With r2SCAN+D3(BJ), we obtain for orthorhombic C$_{2}$N$_{2}$S in Cmce (same cell size and shape as C$_{2}$N$_{2}$Se) a reciprocal of the direction-averaged inverse hole effective mass of 2.200 m0.
Calculations on monoclinic Ge$_{3}$Si$_{4}$C$_{3}$ in Cm (P = 12 GPa) with DFT (r2SCAN) yield a volume of 13 A^3/atom.
With r2SCAN0, we obtain for tetragonal Pb$_{2}$Cu$_{2}$ZnO$_{2}$S$_{2}$ in I4/mmm a calculated smallest valence-to-conduction band gap at the same k-point of 2.634 eV.
Calculations on Ag2ZnSiS4 in I-4 (-4.5% biaxial strain in the (001) plane, other dimensions held) with DFT-PBEsol (remark: doubtful) yield a reciprocal of the direction-averaged inverse hole effective mass of 0.907 m0.
With DFT-PBEsol, we obtain for Bi2SeO6 in Ccce a median of the energy distribution of optical transitions of 6.193 eV.
With PBEsol+DMFT, we obtain for Co2NiIr2Al5 in P-1 (P-1 order) a long-time d-shell moment in the paramagnet (maximum over sites) of 0.231 μ_B, a max. d-shell μ$_{inst}$ of 1.350 μ_B and a m*/m$_{band}$ of 1.310.
Calculations on trigonal W$_{4}$S$_{7}$Te in P3m1 with r2SCAN+D3(BJ) yield a Voigt–Reuss–Hill shear modulus of 43.69 GPa, a polycrystalline Young's modulus (Hill) of 105.5 GPa, an elastic stiffness c11 of 243.1 GPa, an elastic stiffness c12 of 52.92 GPa and an elastic stiffness c13 of 10.15 GPa.
Calculations on Cs2Rb2Cu2PAs in Pm with DFT-PBEsol yield a volume of 31 A^3/atom.